rev-vdW-DF2 run on GeC (P3m1), -3% biaxial strain in the (0001) plane finished: density of states within about 0.2 eV of the Fermi level = 0.181 states/eV per atom, energy relative to the unstrained cell = 22.80 meV/atom, mean in-plane stress, positive in tension = -10.30 GPa
rVV10 run on trigonal VHf₃S₄Te₄ (P3m1), +2.4% shear strain between [11-20] and [0001] finished: computed band gap = 0.0 eV
hybrid DFT (HSE06) run on monoclinic YAgSe₂ (C2/m), -1.5% biaxial strain in the (100) plane finished: computed smallest direct gap = 2.521 eV
r2SCAN+rVV10 run on monoclinic CoPd₂NiSi₄ (Pm) finished: computed band gap = 0.0 eV